DFT results

Compound, Space group, Case, Method, Remark, Result
"hexafluoroacetylacetone (enol) adsorbed on Si(111), with one H on each top Si atom", -, molecularly adsorbed at 0.87 per nm², ωB97M-V//r2SCAN+rVV10, "not checked against measurements; at best metastable, as a reacted form is lower in r2SCAN+rVV10", adsorption energy (negative if bound) -0.43 eV
amorphous InGaZnO_x (In/Ga/Zn molar ratio 2/1/1), -, "O atom (bonded to 1 In, 1 Ga and 1 Zn; 2.98 Å from the defect) at an O vacancy holding one H (charge -1; as H on metal; the missing O was bonded to 2 In and 2 Zn; nearest metals Zn at 1.5 Å, In at 2.1 Å, In at 2.2 Å, Zn at 2.4 Å and In at 3.4 Å)", HSE06 on r2SCAN geometries, "such values missed their lab check; a learned potential made the glass; it may ionize in a larger cell; metals trap two of the electrons, and in HSE06 such forms are almost never as stable as charge +1", quadrupole coupling C_Q of ¹⁷O 5.64 MHz
"hydroxylated monoclinic ZrO2(-111), with 4.5 bridging OH per nm²", -, "surface O atom (bonded to Zr, and to Hf of the adsorbate; accepting an H bond from O; 0.3 Å above the adsorbate-free surface's top heavy atom) beside the adsorbed product of the step O-Hf(C5H5)(NMe2)2* + H2O → O-Hf(C5H5)(NMe2)(OH)* + HNMe2 (earlier: HfCp(NMe2)3 binds at O-H and loses NMe2 as HNMe2), coverage 0.75 per nm²", r2SCAN on r2SCAN+rVV10 geometries, the product may have lower forms, "Bader charge of O (ground state) -1.24 e; Bader charge of O (with the core hole, counting its charge) -0.76 e"
HfSiO4, I41/amd, "vacancy of Hf, charge -1, spin 1/2, about C1 symmetry, nucleus: Hf with 8 O at 2.09 to 2.28 Å, 4.23 Å from the atom with the most spin", r2SCAN on HSE06 geometries, this charge is never the stable one, net spin on the atom (in its Voronoi cell) 0.000 electrons
GaF3(01-12) (5-fold-coordinated site), -, "reaction Ga(CH3)2* + F* + Al(CH3)3(g) → Ga(CH3)3* + AlF(CH3)2(g) at a top Ga atom (originally bonded to 5 F), 2.01 nm² surface cell", r2SCAN+rVV10, not checked against measurements; a state may be metastable, reaction energy of the ligand's uptake 0.03 eV
gaseous ZrCp(OH)3⁺, -, "doublet, cation of: (cyclopentadienyl)trihydroxozirconium", ωB97X-D3(BJ), -, shortest Zr-C distance (center to ligand) 2.648 Å; longest Zr-C distance (center to ligand) 2.726 Å; shortest Zr-O distance (center to ligand) 1.894 Å; longest Zr-O distance (center to ligand) 1.903 Å; smallest Cp-Zr-O angle 102 degrees; largest Cp-Zr-O angle 114 degrees
clean (110)-oriented RuAl surface, -, "surface Ru atom (bonded to 6 Al and 4 Ru, and to O and C of the adsorbate; 0.1 Å above the adsorbate-free surface's top heavy atom; one of 4 alike) beside intact adsorbed Cr(CO)6, adsorption density 1.00 nm⁻²", PBEsol ΔSCF on r2SCAN+rVV10 geometries, "its lab check passed, but had no case like this; its calibration, in a metal, may not carry over; at best metastable, as a reacted form is lower", "core-level Ru 3d5/2 binding energy (from the Fermi level, calibrated to one measured line) 278.99 eV"
Si dangling bond (backed by three N) near the interface of SiO2 on Si3N4 (model 2), -, "within non-crystalline Si3N4, 5.4 Å from interface no. 1", HISS, one site in one model; the defect moves or rebonds away from this site; the same calculation in HSE06 missed its lab check, transition level above valence band of amorphous Si3N4 (+1/-1) 2.05 eV
bixbyite In2O3, -, "Sc substitutional on In, on In bonded to 6 O at 2.19 Å on average, magnetization 1 μB per cell at charge +1 and 0 μB per cell at charge 0", DD-r2SCAN, such values missed their lab check, vertical emission energy if radiative (electron capture at charge +1) 1.53 eV
"ZnO (hexagonal, P63mc) with 2.78% La occupancy on the Zn site (1.2×10²¹ cm⁻³)", -, "periodically repeated neutral dopants, lattice constants fixed at the undoped r2SCAN values", DFT-r2SCAN, the same calculation in HSE06 missed its lab check, change from spin-orbit coupling in the optical effective mass (undoped host with as many electrons in rigid bands) 0.0 %
Al2O3/Al0.25Ga0.75N(0001) interface, -, O atom (bonded to 3 Al at 1.74 to 1.97 Å; 1.1 Å from the defect's centre; 4.7 Å into the amorphous Al2O3 from the interface at the N face (000-1) of Al0.25Ga0.75N) at an O vacancy (charge +2; 3.9 Å into the amorphous Al2O3 from the interface at the N face (000-1) of Al0.25Ga0.75N) in a stack, HSE06 ΔSCF, atoms' shifts narrowly missed their lab check; one small model of the interface; the glass has partly ordered; includes a wider rearrangement of the stack; atoms move off their sites, core-level O 1s binding-energy shift (relative to the same atom without the defect) 1.28 eV
gaseous Si(CH2SiMe3)Cl3⁻, -, "doublet, anion of: trichloro(trimethylsilylmethyl)silane", ωB97X-D3(BJ), -, lowest Hirshfeld spin population on one Cl atom 0.06; highest Hirshfeld spin population on one Cl atom 0.17